Calculations on the surface reaction CH3C(C)O_ads → CH3CC_ads + O_ads on single-crystal Cu(111) with harmonic transition-state theory on r2SCAN+rVV10//rev-vdW-DF2 (remark: the same calculation in rev-vdW-DF2 missed its lab check on barriers) yield a log10(k_f/s⁻¹) at 200 °C of 1.7, a log10(k_f/s⁻¹) at 300 °C of 3.6, a log10(k_f/s⁻¹) at 400 °C of 5.0 and a common logarithm of the rate constant of the back reaction in s⁻¹ per site, at 300 °C and unit coverages of 3.6.